Simulation summary

ZrSiC<sub>2</sub> [#156] by DFT (PBEsol) (remark: doubtful) → CBM effective mass 0.54 m_e
ordered Ge<sub>0.5</sub>Sn<sub>2.5</sub>N<sub>4</sub> [#216] by SCAN → CBM effective mass 0.11 m_e
ZrTiO4 [P-4m2], at 10 GPa by DFT (PBEsol) (remark: doubtful) → CBM effective mass 0.93 m_e
ordered SnS<sub>1.25</sub>Se<sub>0.75</sub> [#160], uniaxially strained by -2.25% along [1-100], zero transverse strain by DFT (PBEsol) → CBM effective mass 0.31 m_e
TaNbO5 [Pmn21] by DFT (PBEsol) → CBM effective mass 0.54 m_e
TaVO5 [P21/m] by DFT (PBE) (remark: doubtful) → CBM effective mass 3.00 m_e
PbWSi<sub>2</sub>O<sub>8</sub> [#6] by DFT (r2SCAN) (remark: doubtful) → CBM effective mass 1.61 m_e
ordered Mg<sub>0.5</sub>Cd<sub>0.5</sub>S<sub>0.25</sub>Se<sub>0.25</sub>Te<sub>0.5</sub> [#25] by DFT (PBE) → CBM effective mass 0.14 m_e
Al<sub>2</sub>Ga<sub>3</sub>InP<sub>6</sub> [#156] by DFT (PBEsol) → CBM effective mass 0.18 m_e
Al<sub>6</sub>GaPAs<sub>6</sub> [#44], shear strain of +4.5% between the [010] and [100] directions by DFT (PBEsol) (remark: doubtful) → CBM effective mass 0.44 m_e
WHfO<sub>5</sub> [#107], pressurized to 6 GPa by DFT (PBEsol) → CBM effective mass 0.42 m_e
Mg2Cd2HgS5 [P3m1], on the lattice of Mg2Cd2HgSe5 by DFT (PBE) → CBM effective mass 0.12 m_e
O<sub>3</sub>Br, 2D sheet by DFT (PBEsol) → CBM effective mass 2.95 m_e
WSeS [#187], uniaxial [11-20] strain of -2.25% by PBE+D3(BJ) (remark: doubtful) → CBM effective mass 0.54 m_e
TaCo<sub>3</sub>Li<sub>2</sub>O<sub>8</sub> [#166], uniaxial [0001] strain of +2% by DFT (PBE) → CBM effective mass 1.65 m_e
α-Ge<sub>3</sub>N<sub>4</sub>, uniaxial [0001] strain of +1% by DFT (PBE) → CBM effective mass 0.24 m_e